Simulation summary

Q: What does r2SCAN meta-GGA give for P substituting for Si at the coincidence interface of B20 CoSi(001) with N-terminated TiN(111) (substituting for Si 1.7 Å from the interface plane, one solute atom per 1.15 nm², matched at 6:15 surface cells, rotated by 0°, TiN strained by 1.5% and -2.4%) (remark: not checked against measurements; an idealized interface, with no sites tried inside the TiN; r2SCAN probably overstates its magnetism; may not be fully relaxed; the host has moments that may be an artifact; the interface was relaxed in a higher electronic state)?
A: The solute segregation energy, referenced to a substitutional site in bulk CoSi (negative values favour segregation) is -0.54 eV.

Task: estimate the r2SCAN meta-GGA result for aluminum substituting for cobalt at the B20 CoSi(001)–O-terminated α-quartz SiO₂(0001) coincidence interface (solute replacing the most compressed Co atom, one per 1.54 nm², 8:7 surface-cell coincidence, 0° rotation, strain on SiO₂ 2.9% and 1.8%) (remark: not checked against measurements; an idealized interface, with no sites tried inside the SiO2; the partner has distorted; r2SCAN probably overstates its magnetism; the host has moments that may be an artifact; the interface was relaxed in a higher electronic state).
Answer: solute segregation energy, referenced to a substitutional site in bulk CoSi (negative values favour segregation) 0.40 eV

Q: What does r2SCAN meta-GGA give for C replacing Si at the coincidence-site interface joining the (001) face of B20 CoSi to the Ta-terminated (0001) face of WC-structured TaN (area per solute 1.54 nm², supercell with 8:21 surface cells, rotation angle 0°, in-plane strains in TaN of -0.5% and -1.5%) (remark: not checked against measurements; an idealized interface, with no sites tried inside the TaN; r2SCAN probably overstates its magnetism; may not be fully relaxed; the host has moments that may be an artifact; the interface was relaxed in a higher electronic state; the solute relaxes over 1 Å off that site)?
A: The solute binding energy at the most stable site relative to a substitutional site in bulk CoSi, negative if bound is -2.74 eV.